DFT results

isolated slab with 3 metal-atom layers built from bulk P21/c ZrO₂ in the (011) orientation, bare
functional: r2SCAN+rVV10
remark: this method missed its lab check
interlayer relaxation between cation layers 1 and 2 relative to the bulk (numbered from the surface with the higher vacuum level): -7.4 %
interlayer relaxation between cation layers 2 and 3 relative to the bulk (numbered from the surface with the higher vacuum level): -4.4 %

isolated slab with 6 metal-atom layers built from bulk P21/c HfO₂ in the (001) orientation, with 1 NH3 taken up on each face per 26 Å² cell
functional: r2SCAN+rVV10
remark: not checked against measurements; sensitive to the arrangement of H
interlayer relaxation between cation layers 1 and 2 relative to the bulk (numbered from the surface with the higher vacuum level): 0.4 %
interlayer relaxation between cation layers 2 and 3 relative to the bulk (numbered from the surface with the higher vacuum level): 0.2 %
interlayer relaxation between cation layers 3 and 4 relative to the bulk (numbered from the surface with the higher vacuum level): 0.2 %
interlayer relaxation between cation layers 4 and 5 relative to the bulk (numbered from the surface with the higher vacuum level): 0.1 %
interlayer relaxation between cation layers 5 and 6 relative to the bulk (numbered from the surface with the higher vacuum level): -0.5 %

isolated slab with 6 metal-atom layers built from bulk P21/c Hf₀.₅Zr₀.₅O₂ in the (100) orientation, Hf and Zr in alternate planes, with 1 × (O replaced by 2 Cl) on each face per 27 Å² cell
functional: r2SCAN+rVV10
remark: not checked against measurements
cation interlayer relaxation Δd_1,2 vs. bulk (counted from the surface inward, top and bottom averaged): 0.2 %
cation interlayer relaxation Δd_2,3 vs. bulk (counted from the surface inward, top and bottom averaged): 0.0 %
cation interlayer relaxation Δd_3,4 vs. bulk (counted from the surface inward, top and bottom averaged): 0.0 %